Computed values

We ran r2SCAN on Ag2In (Pnma) and found that its mean density of states in a window of roughly ±0.4 eV centred on EF is 0.275 states/eV per atom.
We ran PBEsol on Zn substituting for Fe in FeIn2Se4 (I-42m) (1 in 5) and found that its mean density of states in a window of roughly ±0.4 eV centred on EF is 0.307 states/eV per atom, its spin polarization near EF is -94.32 %, its total magnetization of the cell is 16.02 μB and its maximum site-projected spin moment is 3.174 μB.
When BaSn2Ge (I-42m) is calculated with HSEsol, the mean density of states in a window of roughly ±0.4 eV centred on EF is 0.390 states/eV per atom.
When Ni substituting for Zn in Ga3 La2 Rh4 Zn1 (No. 115) (1 in 4) is calculated with HSE06, the mean density of states in a window of roughly ±0.4 eV centred on EF is 0.384 states/eV per atom.
We ran r2SCAN+D3(BJ) on Bi10 Te3 (No. 166) and found that its mean density of states in a window of roughly ±0.4 eV centred on EF is 0.148 states/eV per atom.
When Cu substituting for Ni in Cu3Au-type MnNi3 (1 in 24) is calculated with HSE06, the mean density of states in a window of roughly ±0.4 eV centred on EF is 0.306 states/eV per atom, the spin polarization near EF is -33.66 %, the total magnetization of the cell is 47.05 μB and the maximum site-projected spin moment is 3.967 μB.
When Sc6 Se1 Te1 (No. 38) is calculated with HISS+SOC, the mean density of states in a window of roughly ±0.4 eV centred on EF is 0.699 states/eV per atom and the Sc3Se–Sc3Te mixing energy (Cmcm endmembers as reference) is 7.805 meV atom⁻¹.
When Al7 Ca3 Cu2 (No. 12) is calculated with SG4, the mean density of states in a window of roughly ±0.4 eV centred on EF is 0.386 states/eV per atom.
We ran HISS on a neutral vacant Ir site (site 3 of 3) in B4 Ca2 Ir5 (No. 69) (44-atom cell) and found that its mean density of states in a window of roughly ±0.4 eV centred on EF is 0.227 states/eV per atom.
We ran r2SCAN on a neutral Pd-on-Ti antisite in MgTiPd (P4/nmm) (54-atom cell) and found that its mean density of states in a window of roughly ±0.4 eV centred on EF is 0.542 states/eV per atom.
We ran WC on theta-Al2Cu and found that its mean density of states in a window of roughly ±0.4 eV centred on EF is 0.344 states/eV per atom.
When Cr substituting for Nb in A15 Nb3Pt (Pm-3n) (1 in 24) is calculated with PBEsol, the mean density of states in a window of roughly ±0.4 eV centred on EF is 1.075 states/eV per atom, the spin polarization near EF is 1.11 %, the total magnetization of the cell is 2.104 μB and the maximum site-projected spin moment is 1.629 μB.